Simulation summary

formula & symmetry & case & method & result & observed \\
\hline
N4Nb2TaV & #25 & biaxially strained by +3% in the (001) plane & PET-OMAD-S+D3(BJ) (machine-learned potential) & wavenumber of the lowest-lying optical phonon at the Brillouin zone centre (negative if imaginary) 163.2 cm⁻¹ & - \\
Ca8Cu & #225 & - & PBEsol & wavenumber of the lowest-lying optical phonon at the Brillouin zone centre (negative if imaginary) 66.88 cm⁻¹ & - \\
manganese(III) oxide (Mn2O3) & #148 & -3% biaxial strain in (0001), no Poisson relaxation & PBEsol & wavenumber of the lowest-lying optical phonon at the Brillouin zone centre (negative if imaginary) 31.06 cm⁻¹ & - \\
As2SSe2 & C2/m & - & rev-vdW-DF2 & wavenumber of the lowest-lying optical phonon at the Brillouin zone centre (negative if imaginary) 52.57 cm⁻¹; reflectivity R(λ = 589 nm) 53.90 %; refractive index n (λ = 589 nm) 5.137; k at 589 nm 2.629; refractive index n (λ = 193 nm) 0.937; k at 193 nm 1.776 & As2SSe2 (amorphous): refractive index = 2.7 (at 1550 nm) \\